monoclinic MnCrO3(OH) in Pm, no. 6; DFT-r2SCAN; incompressibility: 195 GPa